An O vacancy with 2 N in place of 2 O beside it (charge +2; 1.2 Å into the amorphous Al2O3 from the interface; nearest its centre are Al at 1.3 Å, N at 1.6 Å and N at 1.8 Å) in a stack of all-amorphous Al2O3-on-InGaZn4O7 stack was studied in PBEsol on HSE06 geometries (remark: atoms' shifts narrowly missed their lab check; one small model of the interface; includes a wider rearrangement of the stack), where its initial-state contribution to the defect-induced O 1s binding-energy shift of an atom 2.8 Å from the defect's center equals 1.11 eV, its initial-state contribution to the defect-induced O 1s binding-energy shift of an atom 2.9 Å from the defect's center equals -0.62 eV, its initial-state O 1s BE shift due to the defect for the atom with the lower of 2 distinct values 3.0 Å from its center equals -0.05 eV, its defect-induced initial-state O 1s binding-energy shift for one atom 3.0 Å from the defect center (higher-valued of 2 site types at that distance) equals 0.18 eV, its initial-state contribution to the defect-induced Zn 2p binding-energy shift of an atom 3.4 Å from the defect's center equals 0.68 eV and its initial-state contribution to the defect-induced Al 2p binding-energy shift of an atom 3.4 Å from the defect's center equals 0.85 eV.
Substitutional Al on the C site at the (5,3) triple Shockley stacking fault on the (0001) plane in hexagonal silicon carbide (SiC) in P63mc, hexagonal (4H polytype, Zhdanov numbers counted towards the Si face, charge -1) was studied in PBEsol on rescaled r2SCAN geometries (VASP) (remark: not checked against measurements; uncertain by about 0.01 eV from the potential step across the fault), where its energy change on moving the guest from a bulk cubic site on its lower-energy side of the polar fault to the site nearest the fault plane (negative if bound) equals 0.001 eV.
Within r2SCAN, an O atom (bonded to 3 In; 3.80 Å from the defect) at an O vacancy (charge 0; the missing O was bonded to 3 In; nearest metals In at 2.0 Å, Zn at 2.2 Å, In at 2.4 Å, In at 2.5 Å and In at 2.9 Å) in amorphous InGaZnO_x (In/Ga/Zn molar ratio 5/1/3) (remark: not checked against measurements; a learned potential made the glass; the structure isn't a minimum in HSE06; it may ionize in a larger cell; with the core hole its sign may differ) is found to have an O 1s BE shift (initial state only) vs. mean O BE of the defect-free film of 0.00 eV and a ΔEB(O 1s, initial state) with respect to the same site in the defect-free cell of 0.10 eV.
Within HSE06, an adatom of F on free-standing monolayer h-BN (remark: not checked against measurements) is found to have a binding energy of the free neutral atom to the sheet (positive if bound) of 1.11 eV.
A Rh self-interstitial (Rh_i) in orthorhombic rhodium silicide (RhSi) in Pnma, orthorhombic was studied in RPBE + dilute-defect thermodynamics (remark: not checked against measurements; may depend on the cell's size), where its effective defect formation energy in the stoichiometric compound at low temperature equals 2.92 eV.
AlMe2Cl adsorbed on a free monolayer of MoS2 (coverage 0.72 per nm², intact) was studied in r2SCAN+rVV10 (remark: not checked against measurements; counts from the monomer, though the vapour can be largely dimers), where its adsorption energy (negative if bound) equals -0.57 eV.
Within HSE06 on r2SCAN geometries, a Zn atom (bonded to 4 O; 3.90 Å from the defect) at an O vacancy holding one H (charge +1; as H on metal; the missing O was bonded to 1 In and 3 Zn; nearest metals Zn at 2.0 Å, Zn at 2.0 Å, In at 2.4 Å, Zn at 2.4 Å and Zn at 3.2 Å) in amorphous oxide of In and Zn in the atomic ratio 1:3 (remark: such values missed their lab check; a learned potential made the glass; the sign means little, as η is near 1) is found to have a C_Q (e²qQ/h) of ⁶⁷Zn of -16.5 MHz.
Within RPBE//rev-vdW-DF2, AlClF adsorbed on Al-terminated Al3Ti(110) (remark: the same calculation in rev-vdW-DF2 missed its lab check) is found to have an E_f (vs. Al(s), HCl(g), HF(g), H2(g)) of -3.14 eV.
Within r2SCAN, interstitial C in α-Al2O3 in R-3c (remark: the spin is unsure; a lower state may be missing) is found to have a number of unpaired electrons (q = +4) of 0.0, a number of unpaired electrons (q = +2) of 0.0, a number of unpaired electrons (q = 0) of 0.0, a number of unpaired electrons (q = -1) of 1, a number of unpaired electrons (q = -2) of 0.0 and a local magnetic moment on the C atom in charge state -1, within its PAW sphere of 0.28 Bohr magnetons.
A Zn atom (neighbours O at 1.90, 1.92 and 1.95 Å; H at 1.78 Å; nearest metal Zn at 2.76 Å; 1.78 Å from the defect) at interstitial H (charge 0; as H on metal; nearest metals Zn at 1.7 Å, Zn at 1.8 Å, In at 2.8 Å, Zn at 2.9 Å and Zn at 3.3 Å) in amorphous In-Zn oxide (In:Zn = 1:2) was studied in HSE06 on r2SCAN geometries (remark: a learned potential made the glass; the structure isn't a minimum in HSE06; the isotropic part lacks core polarization; this form is never the stable one in HSE06), where its isotropic ⁶⁷Zn hyperfine coupling constant equals -33.7 MHz, its smallest-magnitude principal component of the zinc-67 hyperfine interaction equals -21.4 MHz, its principal ⁶⁷Zn HFCC (middle in magnitude) equals -35.3 MHz and its principal ⁶⁷Zn hyperfine coupling constant of largest magnitude equals -44.6 MHz.
Within HSE06 on r2SCAN+rVV10 geometries, monoclinic (P21/c) ZrO2 with Ge on 6.25% of the cation sites (clamped to the polar phase's (001) plane at +2% biaxial strain, in its own lowest orientation, one quasi-random Zr30Ge2O64 cell) (remark: not checked against measurements) is found to have a highest occupied electronic level measured from that of the polar Pca2_1 film, with energies lined up at the anions of 0.03 eV and a ΔEC relative to the polar Pca21 film (aligned at the anions) of -0.25 eV.
The reaction H2(g) + Cl* → H* + HCl(g) (exchange with a surface group; the two bonds swap partners) at a surface Si atom on Cl-covered Si(111) (1.15 nm² cell) was studied in transition-state theory on RPBE//r2SCAN+rVV10 (remark: not checked against measurements; a higher saddle may lie on the way), where its base-10 logarithm of the per-site rate (s⁻¹, per free site) of barrier crossing from the gas at 1 Torr and 400 °C equals -14.2, its base-10 logarithm of the per-site rate (s⁻¹, per free site) of barrier crossing from the gas at 1 Torr and 600 °C equals -10.0, its base-10 logarithm of the per-site rate (s⁻¹, per free site) of barrier crossing from the gas at 1 Torr and 800 °C equals -7.4 and its base-10 logarithm of the per-site rate (s⁻¹, per free site) of barrier crossing from the gas at 1 Torr and 1000 °C equals -5.5.